At the r2SCAN+rVV10//rev-vdW-DF2 level, the reaction Ir(hfac)(CO)2* → Ir(CF3C(O)CC(CF3)O)(CO)2* + H* on Ir(111) precovered with 15.5 Zn per nm² (1.61 nm² cell, hfac: hexafluoroacetylacetonate) (remark: the same calculation in rev-vdW-DF2 missed its lab check on clean surfaces' barriers; it binds differently on the clean surface) shows a change in apparent activation energy relative to the clean surface, both measured from the gas phase of 3.15 eV. At the DLPNO-CCSD(T)/CBS//B3LYP-D4 plus ωB97M-V/SMD solvation level, the aqueous reaction HOCl + Ge(SiH3)4 → HCl + Ge(SiH3)3(OSiH3) (undissociated molecules at 1 mol/L in pure water, no explicit solvent) (remark: checked against only a few measurements) shows a reaction free energy at 25 °C of -313.4 kJ/mol. At the DFT (r2SCAN) level, an O atom (bonded to 3 In; 3.84 Å from the defect) at an O vacancy holding one H (charge -1; as H on metal; the missing O was bonded to 3 In; nearest metals In at 1.8 Å, In at 2.2 Å, In at 2.2 Å, In at 2.9 Å and In at 3.6 Å) in amorphous In-Ga-Zn oxide (In:Ga:Zn = 10:1:1) (remark: such values missed their lab check; a learned potential made the glass; it may ionize in a larger cell; metals trap two of the electrons, and in HSE06 such forms are almost never as stable as charge +1) shows a ¹⁷O quadrupolar coupling constant C_Q of 5.67 MHz and a η (EFG) of 0.40. According to rev-vdW-DF2, SiF2N(CH3)2* → N(CH3)2* + SiF2* on the Si-terminated ZrSi2(021) surface (c < a < b) (remark: this method missed its lab check) has a barrier height from the adsorbed reactant to the transition state of 0.67 eV. According to DFT (r2SCAN), the C(i)-H(i) associate in C in Fd-3m (charge 0, Cs symmetry, atom: the defect's H, with 1 C as neighbours) has an Einstein frequency along the stiffest axis (all other atoms fixed) of 3682 cm^-1, a single-atom vibrational frequency along the axis of intermediate stiffness with all other atoms frozen of 1780 cm^-1 and an Einstein wavenumber along the softest principal axis (all other atoms fixed) of 1691 cm^-1. At the DD-r2SCAN level, the Si(Hf)-W(Hf) associate in m-HfO2 (μ_tot(q = +1) = 1 μB, μ_tot(q = 0) = 2 μB, q = +1 in a metastable atomic configuration) (remark: such values missed their lab check) shows a Franck–Condon energy EFC in final charge state +1, from the ground-state geometry of initial charge state 0 of 0.94 eV, a S (q = +1, from the q = 0 geometry) of 18, an effective phonon frequency ħΩ for charge state +1 in the +1/0 configuration coordinate diagram of 45 meV, a Franck–Condon energy EFC in final charge state 0, from the ground-state geometry of initial charge state +1 of 0.97 eV, a S (q = 0, from the q = +1 geometry) of 19 and an effective phonon frequency ħΩ for charge state 0 in the +1/0 configuration coordinate diagram of 44 meV. According to rev-vdW-DF2, an ordered monolayer of the amine C4H11N (R-NH2 → RNH2*, R = butyl) on bare Nb(110) (5.21 molecules per nm², 2 per cell) (remark: not checked against measurements) has a per-molecule reaction energy ΔEr (from the uncoated surface and gaseous reactant, ΔEr < 0 favorable) of -1.08 eV, an area-normalized reaction energy with respect to the uncoated substrate and the vapor (negative values favorable) of -5.7 eV/nm² and a substrate workfunction (WF) before SAM deposition of 4.70 eV. According to HSE06 on r2SCAN geometries, one impact of a neutral 50 eV Ar atom on F-Si(100)(2×1) with one Si-F bond on each dimer atom (incident at 55° from the normal, on a line that passes 1.84 Å from F 1.5 Å above the top and 1.23 Å from F 1.5 Å above the top, slab at 0 K, at the moment of the greatest force on the projectile) (remark: not checked against measurements; one trajectory, not a mean) has a potential energy referenced to the undisturbed surface and a distant projectile of 12.27 eV. According to r2SCAN+rVV10, Rh_5/SiO2(101) (α-cristobalite, 4.9 NH2 nm⁻²) (lowest-lying isomer found, unreacted with the support) (remark: this method missed its lab check; the surface is metastable, as it has a lower form) has a per-atom dissociation energy of the supported cluster into isolated adatoms of 0.92 eV, a ΔE per atom relative to bulk metal of 2.63 eV and an average energy per atom needed to remove all atoms of the cluster from the surface to vacuum as free atoms of 3.15 eV. According to DFT (r2SCAN), the Ge_Cu-O_i pair in Cu in Fm-3m (supercell of 108 sites, d_pair = 1.82 Å, no host neighbors in common, CN(O–Cu) = 3) has a relaxation volume difference ΔΩ_rel (pair minus sum of isolated defects) of 2.2 Å3, a maximum host-atom displacement of 0.30 Å, a Ge Bader charge of 0.50 e, a d_min(Ge-Cu) of 2.35 Å, an off-centre shift of germanium relative to its lattice site of 0.39 Å and an O Bader charge of -1.14 e. According to DFT (r2SCAN), N on S's site next to Nb on W's site in 2H-WS2 in P63/mmc (2H polytype, at the measured lattice, charge 0) (remark: such values missed their lab check, which had only other elements) has an initial-state S 2p core-level binding-energy shift relative to the perfect crystal, averaged over 2 atoms 4.0 Å from the defect center of -0.14 eV and a W 4f EB(defective) − EB(pristine) in the initial-state picture for an atom 4.1 Å from the defect centre of -0.11 eV. At the CCSD(T)//ωB97X-D3(BJ) level, the electron-induced heterolytic dissociation TiF4(PH3) → TiF4⁻ + PH3⁺ in the gas phase (remark: not checked against measurements; some of this molecule's thresholds have a large triples correction) shows a 0 K thermochemical threshold energy of 8.39 eV. At the DFT (r2SCAN) level, a Ga atom (with a share of the trapped electrons; neighbours O at 1.82, 1.85, 1.90 and 1.91 Å; nearest metal Ga at 2.80 Å; 2.4 Å from the defect) at an O vacancy (charge 0; the missing O was bonded to 3 Ga; nearest metals Ga at 1.5 Å, Ga at 1.8 Å, Ga at 2.4 Å, Zn at 3.2 Å and Ga at 3.5 Å) in gallium zinc oxide (amorphous, 5 Ga per 1 Zn) (remark: a learned potential made the glass) shows an additional s electron count in the atom's sphere compared with its defect-free value of 0.08. At the harmonic transition-state theory on optB88-vdW//rev-vdW-DF2 level, the reaction AlH3(N(CH3)3)* → AlH2(N(CH3)3)* + H* on Rh(111) precovered with 1.9 acac per nm² (1.57 nm² cell, acac: acetylacetonate) (remark: the same calculation in rev-vdW-DF2 missed its lab check on clean surfaces' barriers; it may split as it lands; may be too fast, as any rise to the separated fragments isn't counted) shows a log10 of the forward rate coefficient in s⁻¹ at 200 °C of 12.3, a log10 of the forward rate coefficient in s⁻¹ at 300 °C of 12.5 and a log10 of the forward rate coefficient in s⁻¹ at 400 °C of 12.6. According to DFT (r2SCAN), the N(O)-Zn(In) associate in bixbyite In2O3 (global-minimum configuration found for each charge state) (remark: the supercell may bias an open shell's anisotropy; not checked against measurements) has a (dE_f/dε_∥)_min over orientations, (001) biaxial strain, tension positive, q = +2, EF = E_VBM of -86 meV/%, a max. slope of formation energy vs. (001) biaxial tensile strain across orientational variants of the defect, q = +2, EF = VBM of 18 meV/%, a lowest slope of formation energy vs. tensile strain among defect orientations, uniaxial stress along [110], charge +2, Fermi level at the valence band maximum of -44 meV/% and a formation energy change per unit tensile strain under [110] uniaxial stress, highest value over orientations, q = +2, EF at the valence band maximum of 35 meV/%. According to rev-vdW-DF2, the reaction Ni(CH2CHCH2)(Cp)* → Ni(CH2CHCH2)* + (Cp)* on Al/Ni-terminated NiAl(110) precovered with 10.7 H per nm² (in-plane cell area 0.94 nm²) (remark: this method missed its lab check on clean surfaces' barriers; a lower path may have been missed; DFT didn't follow the whole path) has a barrier height from the adsorbed reactant to the transition state of 0.88 eV and a transition-state energy referenced to the vapor-phase reactant of 0.33 eV.